We ran the study of doping limits (r2SCAN+rVV10, against HSE06's band edges) on NaCl-type calcium monotelluride and found that its p-type Fermi-level pinning energy above the valence-band maximum is -0.90 eV and its n-type Fermi-level pinning position below the conduction band edge is -1.18 eV.

When BaZnO2 (P3121) is calculated with the study of doping limits (r2SCAN, against HSE06's band edges), the p-type Fermi-level pinning energy above the valence-band maximum is 0.41 eV and the n-type Fermi-level pinning position below the conduction band edge is 0.37 eV.

We ran the study of doping limits (r2SCAN, against HSE06's band edges) on Ba3AgTaO6 (No. 167) and found that its p-type Fermi-level pinning energy above the valence-band maximum is 0.69 eV and its n-type Fermi-level pinning position below the conduction band edge is 2.62 eV.

We ran the study of doping limits (r2SCAN, against HSE06's band edges) on Sr3Sn4Se7 (P1) and found that its p-type Fermi-level pinning energy above the valence-band maximum is -0.44 eV and its n-type Fermi-level pinning position below the conduction band edge is 0.67 eV.

When chalcopyrite GaSb0.5As0.5 is calculated with the study of doping limits (r2SCAN+rVV10, against HSE06's band edges), the p-type Fermi-level pinning energy above the valence-band maximum is -0.88 eV and the n-type Fermi-level pinning position below the conduction band edge is -0.20 eV.

When Zn2GaSe3I (P1) is calculated with the study of doping limits (r2SCAN+rVV10, against HSE06's band edges), the p-type Fermi-level pinning energy above the valence-band maximum is 0.62 eV, the n-type Fermi-level pinning position below the conduction band edge is 1.08 eV and the lower of the n-type and p-type doping limits is 0.62 eV.

We ran the study of doping limits (r2SCAN+rVV10, against HSE06's band edges) on KCuTe (No. 187) and found that its p-type Fermi-level pinning energy above the valence-band maximum is -1.29 eV and its n-type Fermi-level pinning position below the conduction band edge is 1.16 eV.

We ran the study of doping limits (r2SCAN, against HSE06's band edges) on CsYCdSe3 (Cmcm) and found that its p-type Fermi-level pinning energy above the valence-band maximum is 0.05 eV and its n-type Fermi-level pinning position below the conduction band edge is 0.70 eV.

When rock-salt barium monosulfide (No. 225) is calculated with the study of doping limits (r2SCAN, against HSE06's band edges), the p-type Fermi-level pinning energy above the valence-band maximum is -0.09 eV and the n-type Fermi-level pinning position below the conduction band edge is -1.57 eV.

We ran the study of doping limits (r2SCAN, against HSE06's band edges) on Ce(TeO3)2 (P21/c) and found that its p-type Fermi-level pinning energy above the valence-band maximum is 1.44 eV and its n-type Fermi-level pinning position below the conduction band edge is -0.34 eV.

We ran the study of doping limits (r2SCAN, against HSE06's band edges) on wurtzite MgTe (P63mc) and found that its p-type Fermi-level pinning energy above the valence-band maximum is 0.14 eV and its n-type Fermi-level pinning position below the conduction band edge is -0.05 eV.

When sulvanite-type copper tantalum sulfide (No. 215) is calculated with the study of doping limits (r2SCAN, against HSE06's band edges), the p-type Fermi-level pinning energy above the valence-band maximum is -0.20 eV and the n-type Fermi-level pinning position below the conduction band edge is 0.96 eV.

When CsLaSe2 (No. 166) is calculated with the study of doping limits (r2SCAN+rVV10, against HSE06's band edges), the p-type Fermi-level pinning energy above the valence-band maximum is 0.12 eV and the n-type Fermi-level pinning position below the conduction band edge is -0.59 eV.

When Ba2MgH6 (P-3m1) is calculated with the study of doping limits (r2SCAN, against HSE06's band edges), the p-type Fermi-level pinning energy above the valence-band maximum is 2.14 eV, the n-type Fermi-level pinning position below the conduction band edge is 0.16 eV and the max(n-type doping limit below CBM, p-type doping limit above VBM) is 2.14 eV.

When Zn2GaSe3Br (No. 1) is calculated with the study of doping limits (r2SCAN+rVV10, against HSE06's band edges), the p-type Fermi-level pinning energy above the valence-band maximum is 0.93 eV, the n-type Fermi-level pinning position below the conduction band edge is 0.84 eV and the lower of the n-type and p-type doping limits is 0.84 eV.

When Sr2Au3TaO6 (No. 182) is calculated with the study of doping limits (r2SCAN, against HSE06's band edges), the p-type Fermi-level pinning energy above the valence-band maximum is 0.36 eV and the n-type Fermi-level pinning position below the conduction band edge is 1.64 eV.